Simulation summary

hydroxylated α-cristobalite SiO₂(101) (single silanols, 4.9 OH/nm²), band of the O-H stretch of OH bonded to Si (one mode per cell) at the reacting site after the step O-HfCl3* + iPrOH → O-HfCl2(OiPr)* + HCl (earlier: HfCl4 binds at O-H and loses Cl as HCl), 1.6 nm² cell by DFT (PBEsol) (remark: another conformer than in r2SCAN+rVV10; the product may have lower forms) -> bond length averaged over the stretching bonds 0.977 Å
Ru(0001), with a quarter layer of O in hcp hollows (2×2), band of the antisymmetric C-H stretch of CH3 bonded to C (2 modes per cell) at the reacting site after the step Pt(MeCp)Me3 → Pt(MeCp)Me2* + Me*, 1.0 nm² cell by DFT (PBEsol) (remark: the product may have lower forms) -> bond length averaged over the stretching bonds 1.103 Å